Simulation summary

AMSET without the carriers' screening of phonons (r²SCAN's bands fitted to HSE06's, with spin-orbit coupling) predicts that ordered Sr₀.₅Ca₀.₅O₂ [C2, #5] has a fraction of electron scattering due to polar phonons in the pure crystal at 900 K of 98 %, an AMSET n-type PF_best/PF_worst at 900 K and the optimal doping for the best axis of 6.5, a maximum n-type power factor along the best axis at 900 K (AMSET) of 7.6 μW/(cm K²), an n-type electrical conductivity from AMSET at a carrier density of 10¹⁹ cm⁻³ and T = 900 K of 2 S/cm and a μn from AMSET at 900 K and 10¹⁹ electrons/cm³ of 1 cm²/(V s).
AMSET without the carriers' screening of phonons (r²SCAN's bands fitted to HSE06's, with spin-orbit coupling) gives Y2BeO4 [Pnma] a fraction of electron scattering due to polar phonons in the pure crystal at 900 K of 99 %, an AMSET n-type PF_best/PF_worst at 900 K and the optimal doping for the best axis of 2.3, a maximum n-type power factor along the best axis at 900 K (AMSET) of 2.4 μW/(cm K²), an n-type electrical conductivity from AMSET at a carrier density of 10¹⁹ cm⁻³ and T = 900 K of 8 S/cm and a μn from AMSET at 900 K and 10¹⁹ electrons/cm³ of 5 cm²/(V s).
AMSET without the carriers' screening of phonons (r²SCAN's bands fitted to HSE06's, with spin-orbit coupling) predicts that BaSrZnP₂ [Cmc2₁, #36] has a fraction of electron scattering due to polar phonons in the pure crystal at 900 K of 93 %, an AMSET n-type PF_best/PF_worst at 900 K and the optimal doping for the best axis of 16.7, a maximum n-type power factor along the best axis at 900 K (AMSET) of 18.2 μW/(cm K²), an n-type electrical conductivity from AMSET at a carrier density of 10¹⁹ cm⁻³ and T = 900 K of 26 S/cm and a μn from AMSET at 900 K and 10¹⁹ electrons/cm³ of 16 cm²/(V s).
AMSET without the carriers' screening of phonons (r²SCAN's bands fitted to HSE06's, with spin-orbit coupling) gives pyrochlore Y2Hf2O7 [Fd-3m] a fraction of electron scattering due to polar phonons in the pure crystal at 900 K of 99 %, an AMSET n-type PF_best/PF_worst at 900 K and the optimal doping for the best axis of 1.0, a maximum n-type power factor along the best axis at 900 K (AMSET) of 1.7 μW/(cm K²), an n-type electrical conductivity from AMSET at a carrier density of 10¹⁹ cm⁻³ and T = 900 K of 6 S/cm and a μn from AMSET at 900 K and 10¹⁹ electrons/cm³ of 3 cm²/(V s).
AMSET without the carriers' screening of phonons (r²SCAN's bands fitted to HSE06's, with spin-orbit coupling) gives InGaSnO5 [P2/m] a fraction of electron scattering due to polar phonons in the pure crystal at 900 K of 98 %, an AMSET n-type PF_best/PF_worst at 900 K and the optimal doping for the best axis of 1.4, a maximum n-type power factor along the best axis at 900 K (AMSET) of 2.9 μW/(cm K²), an n-type electrical conductivity from AMSET at a carrier density of 10¹⁹ cm⁻³ and T = 900 K of 26 S/cm and a μn from AMSET at 900 K and 10¹⁹ electrons/cm³ of 16 cm²/(V s).
AMSET without the carriers' screening of phonons (r²SCAN's bands fitted to HSE06's, with spin-orbit coupling) gives kesterite Ag₂ZnGeS₄ (temperature: 900, bands: hse06, carriers: electrons, doping: 19) a fraction of electron scattering due to polar phonons in the pure crystal at 900 K of 91 %, a polar optical phonon scattering rate of electrons in the pure crystal at 900 K of 122.6 per ps and an AMSET-predicted Seebeck coefficient α at 900 K for 10¹⁹ cm⁻³ electron doping of -242 μV/K.
AMSET without the carriers' screening of phonons (r²SCAN's bands fitted to HSE06's, with spin-orbit coupling) predicts that zinc orthosilicate phase III has a fraction of electron scattering due to polar phonons in the pure crystal at 900 K of 98 %, an AMSET n-type PF_best/PF_worst at 900 K and the optimal doping for the best axis of 1.1, a maximum n-type power factor along the best axis at 900 K (AMSET) of 2.4 μW/(cm K²), an n-type electrical conductivity from AMSET at a carrier density of 10¹⁹ cm⁻³ and T = 900 K of 13 S/cm and a μn from AMSET at 900 K and 10¹⁹ electrons/cm³ of 8 cm²/(V s).
AMSET without the carriers' screening of phonons (r²SCAN's bands fitted to HSE06's, with spin-orbit coupling) predicts that barium metavanadate (BaV₂O₆) [Pbcn, #60] has a fraction of electron scattering due to polar phonons in the pure crystal at 900 K of 98 %, an AMSET n-type PF_best/PF_worst at 900 K and the optimal doping for the best axis of 21.1, a maximum n-type power factor along the best axis at 900 K (AMSET) of 3.6 μW/(cm K²), an n-type electrical conductivity from AMSET at a carrier density of 10¹⁹ cm⁻³ and T = 900 K of 1 S/cm and a μn from AMSET at 900 K and 10¹⁹ electrons/cm³ of 1 cm²/(V s).